Computed values

W5Ti (P-3m1) was studied in HSE06, where its E_form equals 0.0 eV atom⁻¹. InTlCl3 (R3) was studied in DD-r²SCANH, where its computed VBM–CBM gap equals 3.6 eV. CaPd2 (Imma) was studied in r2SCAN, where its average DOS within approximately ±0.2 eV of the Fermi level equals 0.495 states/eV per atom. Within HSE06, Hf2MoCu (P4/mmm) is found to have an E_form of -0.1 eV atom⁻¹. Within r2SCAN, Cu3HfS4 (I-42m) is found to have an E_form of -0.8 eV atom⁻¹. Within HSE12s, WZrSi (P-62m) is found to have an average DOS within approximately ±0.2 eV of the Fermi level of 0.820 states/eV per atom. ZnPtY2 (P4/mmm) was studied in rMS-RPBEl, where its average DOS within approximately ±0.2 eV of the Fermi level equals 0.526 states/eV per atom and its average vF equals 5.429 10⁵ m/s. GaMoHf (Imma) was studied in r2SCAN, where its electron-phonon interaction constant lambda equals 0.457 and its 300 K electron mean free path equals 4.817 nm.